{"compound": "La₂Ti₂O₇", "space_group": "C2/m, No. 12", "method": "r2SCAN meta-GGA", "calculated least direct gap slope with log volume [eV]": 0.34, "hydrostatic bulk modulus [GPa]": 81.5}
{"compound": "scheelite-type HfGeO₄", "method": "r2SCAN meta-GGA", "electron density of states mass [m_e]": 2.5, "effective density of conduction states at 300 K [per cm³]": 1e+20, "distance to the next conduction band [eV]": 0.63, "hole mass [m_e]": 3.3, "hole density of states mass [m_e]": 9.8, "effective density of valence states at 300 K [per cm³]": 7.7e+20}
{"compound": "Rb2SrThS4", "space_group": "P2/m", "method": "r2SCAN+rVV10", "hole mass (at 13° from the normal to the bc plane) [m_e]": 1.1, "hole mass (along b) [m_e]": 1.1, "hole mass (at 13° from c) [m_e]": 2.7}
{"compound": "Ce(AsO₄)F", "space_group": "Pnma, No. 62", "method": "r2SCAN meta-GGA", "elastic constant (C44) [GPa]": 28.6, "elastic constant (C55) [GPa]": 49.9, "elastic constant (C66) [GPa]": 17.5}
{"compound": "In₃Se", "space_group": "Imma, No. 74", "method": "r2SCAN+rVV10", "plasma frequency [eV]": 4.78, "rms Fermi velocity [×10⁵ m/s]": 7.82, "resistivity times mean free path [×10⁻¹⁶ Ω m²]": 18.2, "lowest plasma frequency [eV]": 4.57, "highest plasma frequency [eV]": 5.13, "resistivity times mean free path along best axis [×10⁻¹⁶ Ω m²]": 15.1}
{"compound": "C₁₂H₆O₃", "space_group": "C2/c, No. 15", "method": "r2SCAN+rVV10", "electron density of states mass [m_e]": 6.0, "effective density of conduction states at 300 K [per cm³]": 3.7e+20, "distance to the next conduction band [eV]": 0.16, "hole mass [m_e]": 3.1, "hole density of states mass [m_e]": 4.9, "effective density of valence states at 300 K [per cm³]": 2.8e+20}
{"compound": "ordered PbSe₀.₂S₀.₈", "space_group": "I4/mmm, No. 139", "method": "HSE06 hybrid DFT", "calculated least direct gap [eV]": 0.73, "calculated band gap with spin-orbit coupling [eV]": 0.23, "calculated least direct gap with spin-orbit coupling [eV]": 0.23}
{"compound": "Ti₂AuC", "space_group": "Cmcm, No. 63", "method": "r2SCAN meta-GGA", "volume [Å³ per atom]": 14}
{"compound": "ordered Cs₀.₅Rb₀.₅GdTe₂", "space_group": "P6̄m2, No. 187", "method": "HSE06 hybrid DFT", "calculated band gap [eV]": 2.0}
{"compound": "La5Ru2Pd", "space_group": "I4/mcm", "method": "r2SCAN meta-GGA", "formation energy [eV per atom]": -0.4}
{"compound": "K₃Ag₃Bi₂", "space_group": "R3̄m, No. 166", "method": "r2SCAN+rVV10 shifted to the HSE06 gap", "refractive index at 589 nm (across c)": 4.22, "refractive index at 589 nm (along c)": 6.04}
{"compound": "YPd₂Sn₂", "space_group": "P4/nmm, No. 129", "method": "r2SCAN meta-GGA", "electrons per atom (filled shells, Sn 5p)": 2.8, "band centre from the Fermi level (filled shells, Sn 5p) [eV]": -3.19}